Simulation summary

We ran OFR2 on InBP2 in R3m and found that its density of electronic states g(E) within roughly 0.4 eV on either side of the Fermi level is 0.076 states/eV per atom.

We ran rev-vdW-DF2 on Zr substituting for Y (20-fold site) in intermetallic Y3Ag2Al7 in R-3m (x_Zr = 16.7%) and found that its density of electronic states g(E) within roughly 0.4 eV on either side of the Fermi level is 0.358 states/eV per atom.

We ran DFT-LDA on β-LiSn and found that its density of electronic states g(E) within roughly 0.4 eV on either side of the Fermi level is 0.275 states/eV per atom.

We ran GGA-PBEsol on Si substituting for Al (3-fold site) in Ga2AlN2As in P3m1 (1 in 6) and found that its density of electronic states g(E) within roughly 0.4 eV on either side of the Fermi level is 0.222 states/eV per atom.